crystal & symmetry & method & ħω_p [eV] & square root of the mean-square Fermi velocity [×10⁵ m/s] & product of electrical resistivity ρ and carrier mean free path λ [×10⁻¹⁶ Ω m²] & lowest plasma frequency ω$_p$ [eV] & ω$_p$,max [eV] & best-axis ρλ [×10⁻¹⁶ Ω m²] \\
\hline
Hf$_3$Cu$_2$In$_3$ & P-62m, #189 & r2SCAN meta-GGA & 2.61 & 2.91 & 23.3 & 2.43 & 2.93 & 20.7 \\
Ti$_2$IrPt & Cmmm, #65 & r2SCAN meta-GGA & 5.14 & 4.71 & 9.40 & 5.01 & 5.29 & 8.63 \\
YbIrSi & Pnma, #62 & r2SCAN meta-GGA & 1.29 & 0.75 & 29.6 & 1.01 & 1.68 & 19.9 \\
Pt$_2$MnAl & P4/mmm, #123 & r2SCAN meta-GGA & 4.81 & 8.52 & 18.9 & 3.17 & 7.01 & 9.32 \\
TaNb$_2$Rh$_3$ & P4/mmm, #123 & r2SCAN meta-GGA & 6.91 & 6.19 & 6.74 & 6.57 & 7.08 & 6.19 \\
Zr2Ir3Si5 & Ibam & r2SCAN meta-GGA & 2.51 & 4.12 & 34.9 & 1.78 & 3.22 & 22.8 \\
Sc$_3$Zr$_2$Al$_3$ & Immm, #71 & r2SCAN meta-GGA & 3.09 & 3.12 & 17.2 & 2.82 & 3.41 & 15.2 \\
CuZn$_2$MnSe$_4$ & I-42m, #121 & r2SCAN meta-GGA & 2.37 & 3.70 & 35.8 & 1.90 & 2.58 & 30.8 \\